{"formula": "a-HfO2 (6.7 OH/nm²)", "case": "reaction O-H* + HfCp(NMe2)3 → O-Hf(C5H5)(NMe2)2* + HNMe2 (HfCp(NMe2)3 = (cyclopentadienyl)tris(dimethylamido)hafnium) at a full inhibitor layer of methanethiol (bound by MeSH + OH* → CH3S* + H2O; 3.3 per nm²), 1.19 nm² periodic slab, gas held at 10 Pa", "xc": "transition-state theory on ωB97M-V//r²SCAN+rVV10", "remark": "not checked against measurements; a spectator ligand has slipped on or left its metal; one patch of a glass that a learned potential made; the top may be a constrained point on the way into the layer; with estimated vibrations", "log10 of the net rate per site in s⁻¹, ignoring competing reactions (150 °C)": -16.5, "log10 of the net rate per site in s⁻¹, ignoring competing reactions (250 °C)": -14.8, "log10 of the net rate per site in s⁻¹, ignoring competing reactions (350 °C)": -13.5}